Compound & Symmetry & Functional & Remark & Computed VBM–CBM gap [eV] & lab value \\
\hline
tetragonal Y2Sc2Hg2O & I4/mmm & HSE06 & - & 0.0 & - \\
V2Al & Fmmm & r2SCAN & - & 0.0 & - \\
AgIn2AsTe2 & I-4m2 & r²SCAN+rVV10 & - & 0.1 & - \\
BaSc2Se4 & Fd-3m & DD-r²SCANH with spin-orbit coupling & - & 2.8 & - \\
hexagonal Zr6FeBi2 & P-62m & PBEsol & - & 0.0 & - \\
tetragonal Ba2InO4 & I4/mmm & r²SCAN+rVV10 & - & 0.0 & - \\
CuHg2AlTe4 & I-4 & HSE06 & - & 1.0 & - \\
monoclinic Ca6TeS5 & C2/m & HSE06 & - & 3.0 & - \\
BaTa2O3(PO4)2 & R-3c & HSE06 & - & 5.0 & - \\
orthorhombic Cs3IO5 & Cmcm & r²SCANh & - & 3.8 & - \\
monoclinic Sr3Ga4Ge4 & C2/m & r2SCAN & - & 0.0 & - \\
α-germanium monoselenide & Pnma & rev-vdW-DF2 & - & 0.6 & band gap = 1.1 eV (orthorhombic, indirect) \\
monoclinic Cu2SiSe3 & Cc & HSEsol & - & 1.5 & - \\
orthorhombic LaRhGa4 & Cmcm & r2SCAN & - & 0.0 & - \\
tetragonal MgHgSn2P4 & I-4 & DD-RSH-CAM with spin-orbit coupling & - & 1.3 & - \\
monoclinic Sr2PrSbO6 & P2_1/c & HSE06 & 4f levels left out & 5.5 & - \\